DFT results

Formula  System  Theory  Remark  Isotropic elastic dipole (positive for lattice expansion) [eV]
β-nickel monoaluminide  substitutional Si impurity at the Ni site (SiNi)  RPBE  not checked against measurements  4.6